First-principles data

amorphous InGaZnO4 of low density (4.75 g/cm³), In atom (bonded to 5 O; 3.66 Å from the defect) at interstitial H (charge -1; as a hydroxyl; nearest metals Zn at 2.4 Å, In at 2.7 Å, In at 2.8 Å, Zn at 2.9 Å and In at 2.9 Å)
functional: LAK on r2SCAN geometries
remark: such values missed their lab check, which had only other elements; a learned potential made the glass; metals trap two of the electrons, and in HSE06 such forms are almost never as stable as charge +1; includes a lasting rearrangement of the glass
QCC C_Q for In-115: 217 MHz

the gas-phase dissociative ionization e⁻ + GaFBr → GaF⁺ + Br + 2 e⁻
functional: ωB97M-V//ωB97X-D3(BJ)
remark: not checked against measurements
thermochemical threshold Eth(0 K): 11.82 eV

reaction CH3NH* → CH2NH* + H* on Ru/Si-terminated CsCl-type RuSi(110)
functional: rev-vdW-DF2
remark: not checked against measurements
reaction energy relative to isolated adsorbed species, without coadsorbate interactions: 0.38 eV

monoclinic HfO2 (P2_1/c, #14), F(i), total spin moment of 2 μB in the +1 charge state and 1 μB in the 0 charge state, with a metastable structure in the +1 charge state
functional: HISS
remark: the same atoms are lower as another defect; the host also self-traps holes; from an extrapolated curve; such barriers missed their lab check, and real ones can be far lower
classical barrier for hole capture at charge state 0 (configuration-coordinate diagram): 0.05 eV
Marcus-theory energy barrier to hole capture, initial charge 0: 0.05 eV

amorphous SiO2 with 4.1 OH per nm², reaction O-H* + MoCl5 → O-MoCl4* + HCl, 1.45 nm² cell, gas at 10 Pa
functional: transition-state theory on r2SCAN+rVV10
remark: this method missed its lab check on sticking probabilities; a lower path may exist; one patch of a glass that a learned potential made; the slab has a lower form
log10 of the net rate per site in s⁻¹ at 150 °C, for this reaction in the absence of competing ones: 3.9
log10 of the net rate per site in s⁻¹ at 250 °C, for this reaction in the absence of competing ones: 3.1
log10 of the net rate per site in s⁻¹ at 350 °C, for this reaction in the absence of competing ones: 2.6
log10 of the net rate per site in s⁻¹ at 450 °C, for this reaction in the absence of competing ones: 2.1

Si(111) whose top-layer Si atoms each carry one H, etch step (*Si)SiHF2 → *SiH + SiF2(g) (SiF2 leaving), surface unit cell of 1.15 nm²
functional: transition-state theory on RPBE//r2SCAN+rVV10
remark: r2SCAN+rVV10 missed its lab check on barriers
log10 of the rate constant for crossing the barrier (in s⁻¹) at 25 °C: -22.9
log10 of the rate constant for crossing the barrier (in s⁻¹) at 250 °C: -7.5
log10 of the rate constant for crossing the barrier (in s⁻¹) at 600 °C: 0.7

NH3 + O → NH2 + OH reaction with all species adsorbed on W(110)
functional: harmonic transition-state theory on r2SCAN+rVV10//rev-vdW-DF2
remark: the same calculation in rev-vdW-DF2 missed its lab check on barriers; a lower minimum lies just before the saddle
log10 of the forward rate constant in s⁻¹ at 200 °C, per site at unit coverages: 2.4
log10 of the forward rate constant in s⁻¹ at 300 °C, per site at unit coverages: 4.1
log10 of the forward rate constant in s⁻¹ at 400 °C, per site at unit coverages: 5.3

Al3Ir (P6_3/mmc, #194)
functional: r2SCAN + Boltzmann transport
remark: this method missed its lab check; the lattice has imaginary phonons at 295 K in one or more functionals
ρph along the a axis at 295 K: 23.6 uOhm cm
ρc(295 K), phonon-limited: 31.3 uOhm cm
phonon-limited electrical resistivity at 295 K, averaged over directions: 25.7 uOhm cm

AlN(10-10), with one NH2 on each top Al and one H on each top N, band of the N-H stretch of hydrogen-bonded NH bonded to three Al (one mode per cell) at the reacting site after the step N-H* + Hf(NEtMe)4 → N-Hf(NEtMe)3* + HNEtMe, 0.9 nm² cell
functional: GGA-PBEsol
remark: not checked against measurements; the product may have lower forms
IR intensity per cell with the field normal to the surface: 26 km/mol

CH3CH(CH3)N on Si-terminated CoSi2(111)
functional: optB88-vdW//rev-vdW-DF2
remark: the same calculation in rev-vdW-DF2 missed its lab check
formation energy (gas-phase references: CH4, NH3, H2): 1.92 eV

clean Ru(0001) surface, reaction [C4H10O3P]H* + HfCl4 → [C4H10O3P]HfCl3* + HCl at a full inhibitor layer of butylphosphonic acid (bound by BuPO3H2 → PC4H10O3* + ½ H2; 5.7 per nm²), less one molecule per cell,, at a gas pressure of 10 Pa, in a 1.57 nm² simulation cell
functional: transition-state theory on r2SCAN+rVV10
remark: not checked against measurements; from a constrained structure, not a true saddle; the reference layer relaxed to a lower form; the top may be a constrained point on the way into the layer; with estimated vibrations
log10 of the prefactor of the reaction from the adsorbed state in s⁻¹ at 250 °C: 13.0
decadic logarithm of the rate coefficient in s⁻¹ for reaction out of the adsorbed state at 250 °C: -0.1

surface product of Ru(tmm)(CO)3 + O-H* → O-Ru(CO)3(tmm·H)* on a-TiO2 with 4.1 OH sites per square nanometer, reaction Ru(CO)3(tmm·H)* + H2 → Ru(CO)2(tmm·H)(H2)* + CO, at a gas pressure of 10 Pa, in a 1.46 nm² simulation cell
functional: transition-state theory on ωB97M-V//r2SCAN+rVV10
remark: not checked against measurements; a lower path may exist; one patch of a glass that a learned potential made; with estimated vibrations
log10 of the net rate per site in s⁻¹ at 150 °C, for this reaction in the absence of competing ones: -14.3
log10 of the net rate per site in s⁻¹ at 250 °C, for this reaction in the absence of competing ones: -10.9
log10 of the net rate per site in s⁻¹ at 350 °C, for this reaction in the absence of competing ones: -8.6
log10 of the net rate per site in s⁻¹ at 450 °C, for this reaction in the absence of competing ones: -7.0

the hcp Ru(0001) / 6 atomic planes of Ta-terminated anti-CdI2-type Ta2N(0001) / hcp Ru(0001) junction, listed from the bottom up, matched at 9:7:9 surface cells, strained by up to 0.2%, each crystal's close-packed rows turned from the last one's by 19° then 19°
functional: PBEsol + Landauer transport
remark: the same calculation in r2SCAN missed its lab check on sharp joins of pure metals; an idealized interface
area-normalized resistance: 1.38 fΩ m²
average reflection probability R: 70.0 %
Landauer conductance per unit area: 0.5061 ×10¹⁵ S/m²

gaseous NiH(dmap), name: (1-dimethylamino-2-propoxo)hydridonickel
functional: ωB97M-V//ωB97X-D3(BJ)
Ni 3d character of the added electron's orbital in the geometry-optimised anion: 91 %
O 2p character of the added electron's orbital in the geometry-optimised anion: 6 %
r_rms of the extra electron's orbital in the relaxed anion: 1.0 Å

AlP (F-43m, #216), extrinsic SF on (111), repeat distance 51 Å
functional: r2SCAN meta-GGA
remark: not checked against measurements
computed energy gap Eg of the pristine crystal (no fault): 1.925 eV

clean Mo(110) surface, O atom (bonded to C, and to Mo of the surface) of intact adsorbed benzaldehyde, surface coverage 0.89 nm⁻²
functional: r2SCAN ΔSCF on r2SCAN+rVV10 geometries
remark: its lab check passed, but had no case like this
oxygen 1s electron binding energy below the Fermi level after calibration against a single experimental peak: 530.93 eV

F_O in amorphous In-Ga-Zn-O (In:Ga:Zn = 3:1:1), site-averaged value
functional: DD-PBE0
remark: a learned potential made the glass; not checked against measurements; some sites trap no further electrons; some of its traps are shallow in r2SCAN, and may ionise in a larger cell
trap depth Ec − Et (1+/1-): -0.74 eV

Ca-doped tetragonal (P42/nmc) Hf0.5Zr0.5O2 with Ca on 3.12% of cation sites and compensating vacancies on 1.56% of O sites, epitaxially strained to the (001) plane of the polar phase at -1% biaxial strain, in its own lowest-energy orientation, single Zr16Hf15CaO63 SQS
functional: r2SCAN+rVV10
effective coordination number (ECN) of Ca: 6.7
mean bond distance of Ca to its bonded neighbours: 2.310 Å
effective coordination number (ECN) of Hf: 6.5
mean bond distance of Hf to its bonded neighbours: 2.128 Å
effective coordination number (ECN) of Zr: 6.7
mean bond distance of Zr to its bonded neighbours: 2.151 Å

the aqueous cleavage of the Si-O bond of Si(OSiH3)(OH)2-OSiH3 (a cluster model of SiO2) by HF2⁻ with NH4⁺, 3 further explicit waters, etchant at 1 mol/L, its parts already together, associative path
functional: ωB97M-V/SMD//B3LYP-D4
remark: this method missed its lab check; the change with temperature is unreliable
ΔG‡ at 80 °C (maximum rise in G from the reactants or any prior minimum): 66.9 kJ/mol
common logarithm of the transition-state theory (TST) rate per bond per second with 1 molar pre-associated etchant at 80 °C: 3.0

H-free amorphous silicon oxycarbide with 9 at.% C (Si42C10O64 model), reaction Si-O + H2 → Si-H + H-O of one molecule with one Si-O bond, on average for 3 bonds taken as representative
functional: PBE0-D3(BJ) on r2SCAN+rVV10 geometries
remark: barely checked against measurements; the glass is a bond-switching model; probably about 0.2 eV too low, to judge by coupled cluster on molecules; at some sites the attacked bond doesn't fully break
transition-state energy relative to the gas-phase molecule and pristine glass: 2.42 eV
reaction barrier measured from the molecule's most stable state beside the bond: 2.36 eV

aqueous reaction Si(CH3)(OCH3)2(CH2OC(O)(C(CH3)(=CH2))) + H2O → Si(OH)(CH3)(OCH3)(CH2OC(O)(C(CH3)(=CH2))) + CH3OH, undissociated solutes at 1 mol L⁻¹ in pure water, no explicit solvent molecules
functional: LC-ωPBE-D3(BJ)/SMD//B3LYP-D4
remark: checked against only a few measurements
ΔG_rxn at 25 °C: -9.4 kJ/mol

Sc(CH3C(CH2)CH3)Br2(ads) on Al3Sc(111) (Al/Sc termination)
functional: r2SCAN+rVV10//rev-vdW-DF2
remark: the same calculation in rev-vdW-DF2 missed its lab check
E_f (vs. Sc(s), HBr(g), CH4(g), H2(g)): -2.83 eV

aqueous [Co(C5H7O2)(OH)(H2O)2], trigonal bipyramidal, quartet, ligand bound by 2 carbonyl O; ligand, in any protonation state: acetylacetonate
functional: ωB97M-V/SMD//B3LYP-D4 with no outer waters
IAO charge on Co: 1.38 e
intrinsic atomic orbital charge on the acetylacetonate ligand: -0.74 e
average IAO charge per water ligand: 0.07 e
IAO charge on the hydroxide ligand: -0.78 e
IAO charge on the most positive H: 0.436 e
Nα − Nβ on Co: 2.75

the gas-phase ion-pair formation e⁻ + SnCl3(OSiMe3) → SnCl2(OSiMe3)⁺ (rearranged) + Cl⁻ + e⁻
functional: PBE0-D3(BJ)//ωB97X-D3(BJ)
remark: not checked against measurements
thermochemical threshold Eth(0 K): 6.81 eV

NiSi2 (Fm-3m, #225)
functional: r2SCAN+rVV10//rev-vdW-DF2
remark: not checked against measurements
ΔGf(200 °C), harmonic approximation: -0.365 eV per atom
ΔGf(300 °C), harmonic approximation: -0.366 eV per atom
ΔGf(400 °C), harmonic approximation: -0.367 eV per atom

P substituting for Co at the coincidence interface of Si-terminated CoSi2(111) with Ru(0001), substituting on the most compressed Co site, one solute atom per 0.86 nm², matched at 7:13 surface cells, rotated by 5.2°, Ru strained by 2% and 2%
functional: r2SCAN meta-GGA
remark: not checked against measurements; an idealized interface, with no sites tried inside the Ru
segregation energy E_seg (zero: solute substituting in bulk CoSi2, negative: bound): 0.10 eV

(Al, Ta) co-doped TiO2 in the α-PbO2 structure (2 Al and 2 Ta on Ti sites per 8 f.u.), lowest in energy of the arrangements tried, relaxed to σij = 0, P-1 space group
functional: HSE06 on r2SCAN+rVV10 geometries
remark: not checked against measurements; the α-PbO2-type cell's phonons weren't tested
computed energy gap: 4.46 eV

NV (P-6m2, #187), vacancy-assisted Co migration, substituting for V, as a complex with a vacant V site
functional: r2SCAN meta-GGA
remark: this method missed its lab check
diffusion activation energy at constant vacancy concentration: 1.92 eV

Ir(111) with one fcc-bound O atom per four top-layer Ir atoms (2×2 periodicity), C atom (in C2F3O2; bonded to 2 O and C) of reacted CF3COOH (split into C2F3O2 (on Ir) and H (on O)), surface coverage 0.98 nm⁻²
functional: RPBE ΔSCF on r2SCAN+rVV10 geometries
remark: not checked against measurements; other products may be lower
C 1s core-level shift relative to C bonded to 2 O and one C in gas-phase CF3COOH after adding the work function of the adsorbate-free surface: -3.37 eV

interstitial C at the Σ3 (111)[1-10] symmetric tilt grain boundary in CsCl-type RuAl, most stable interstitial site, one solute atom per 0.62 nm²
functional: r2SCAN meta-GGA
remark: not checked against measurements
energy of the segregated solute minus that of the solute at an interstitial site in bulk RuAl: 0.41 eV

ZrSi2 (Cmcm), randomly placed Zr atoms on Si sites, 2.9 per 100 lattice sites, or 4% of the Si sites
functional: GGA-PBEsol
remark: many defects may have changed form on relaxing
shortest Zr–Zr distance: 2.72 Å
closest Zr···Si contact: 2.53 Å
shortest Si–Si distance: 2.34 Å

a-Si3N4 with 4.3 NH2/nm² and 4.3 NH/nm², reaction [C4H7O2]* + Ru(tmm)(CO)3 → [C4H7O2]Ru(tmm)(CO)2* + CO (Ru(tmm)(CO)3 = tricarbonyl(trimethylenemethane)ruthenium) at a full inhibitor layer of butanoic acid (bound by nPrCOOH + NH2* → C4H7O2* + NH3; 4.3 per nm²), less one molecule per cell,, 1.16 nm² surface unit cell
functional: HSE06-D3(BJ)//r2SCAN+rVV10
remark: not checked against measurements; its edge-sharing tetrahedra may be unusually reactive; one patch of a glass that a learned potential made; the slab has a lower form
ΔEr for forming the adsorbed products from the non-interacting reactants: 1.34 eV
energy of the separated products relative to the separated reactants: 1.34 eV